Computed values

Compound; Case; Theory; Remark; Mean length of the bonds involved in the stretch [Å]
Q³ α-cristobalite SiO2(101) surface (4.9 SiOH nm⁻²); band of the antisymmetric C-H stretch of CH3 bonded to O (2 modes per cell) at the reacting site after the step O-H* + SiMe3(OMe) → O-SiMe2(OMe)* + CH4, 1.6 nm² supercell; DFT-PBEsol; the product may have lower forms; 1.103